Crystal & Space group & Functional & Mass-specific isochoric heat capacity at 298 K [J/(g K)] \\
\hline
monoclinic SrHPO$_{3}$·H$_{2}$O & P2$_{1}$/c & r2SCAN+rVV10 & 0.673 \\